* CaCrOTe (Pmn21): HSE06 hybrid DFT (remark: doubtful) formation energy from the elements -1.60 eV/atom
* ordered TiRh2Si0.5Ge0.5 (Cmmm, #65): HISS volume 13.5 Å³/atom